wurtzite AlN with 4.17% Dy on the cation sublattice, 0 GPa, Al46Dy2N48 quasirandom supercell, single configuration / r2SCAN+rVV10 (remark: this method missed its lab check) / ε∞ (E ⊥ c): 4.34 / high-frequency relative permittivity ε_∞ along c: 4.52
Si-doped wurtzite Al0.75Sc0.25N with Si on 6.25% of cation sites and charge-compensating vacancies on 2.08% of cation sites, (0001) film, ε_xx = ε_yy = -1%, single SQS cell (Al32Sc12Si3N48) / LDA (remark: the same calculation in r2SCAN+rVV10 missed its lab check) / ε∞ (E ⊥ c): 5.15 / high-frequency relative permittivity ε_∞ along c: 5.41